Calculated properties

Task: estimate the DFT-r2SCAN result for L12 Pt₃Pb.
Answer: absorption of a small sphere in water (400 to 700 nm) 7.5 μm²/μm³ and absorption of a small sphere in water (700 to 1350 nm) 2.2 μm²/μm³

Task: estimate the DFT-r2SCAN result for Ti3TlN (space group Pm-3m).
Answer: unscreened plasma energy of free electrons 1.08 eV, lowest plasmon 12.75 eV, sunlight absorbed by an opaque piece 47 %, daylight through a 10 nm film 20 % and mean interband ε2 from 800 to 2500 nm 33